Calculated properties

r2SCAN predicts that SnGeSi4 (P3m1) has a density of states within about 0.4 eV of the Fermi energy of 0.066 states/eV per atom, an isotropic shear modulus μ (Hill approximation) of 51.42 GPa, a Young's modulus (Voigt–Reuss–Hill average) of 126.5 GPa, a second-order elastic constant C$_{11}$ of 149.0 GPa, a second-order elastic constant C$_{12}$ of 47.34 GPa and a second-order elastic constant C$_{13}$ of 34.66 GPa.
r2SCAN predicts that FePtNi2N (P4/mmm) (remark: not the ground state) has a density of states within about 0.4 eV of the Fermi energy of 0.756 states/eV per atom, a near-E$_{F}$ spin polarization of -19.40 % and a largest local spin magnetic moment μ$_{spin}$ of 2.966 Bohr magnetons.